quartz (SiO2) (P3221), complex of S replacing O and As replacing Si, charge 0, spin 1/2, about C1 symmetry, nucleus: S with 1 Si at 2.07 Å and 1 As at 2.34 Å, part of the defect and with the most spin by r2SCAN on HSE06 geometries => quadrupole coupling constant (QCC) eQV_zz/h for sulfur-33 26.5 MHz, integrated spin magnetization in the atom's Voronoi volume 0.431 electrons
diamond (C), complex of a S substitutional and a Mg substitutional, charge +1, spin 1/2, about C3v symmetry, nucleus: S with 3 C at 1.75 Å and 1 Mg at 2.16 Å, part of the defect, 2.52 Å from the atom with the most spin by DD-PBE0 on HSE06 geometries => quadrupole coupling constant (QCC) eQV_zz/h for sulfur-33 19.7 MHz, integrated spin magnetization in the atom's Voronoi volume 0.103 electrons